Calculated properties

tetragonal Li₄CaSeI₄ [I4/mmm] was studied in r2SCAN, where its formation energy per atom equals -1.5 eV per atom.